* thorium oxyfluoride (ThOF2) (Pmmn, no. 59): DFT (PBEsol) mean atomic volume 12 A^3/atom
* Hg2Cd3S3Se2 (Imm2, no. 44): vdW-DF2 (remark: doubtful: the gap is so narrow that the bands may be crossed or inverted) calculated direct gap Eg,dir 0.082 eV
* ThSi2-type YSi2 (I41/amd): HSE06 hybrid DFT E_f -0.6 eV/atom
* BaPbTa2O6 (P4/mmm, no. 123): vdW-DF3-opt1 density of states within about 0.2 eV of the Fermi energy 0.346 states/eV per atom
* V3Mo3Si2 (R32): r2SCAN meta-GGA mean atomic volume 14 A^3/atom
* TiFeAs (P-62m, no. 189): DFT (PBEsol) E_f -0.8 eV/atom
* Pd2Pt6In (Imm2, no. 44): OFR2 calculated VBM–CBM gap 0.0 eV
* Pb2LaNbO6 (C2/m, no. 12): SevenNet-l3i5+D3(BJ) (machine-learned potential) (remark: without LO-TO splitting) top zone-centre optical mode 711 cm-1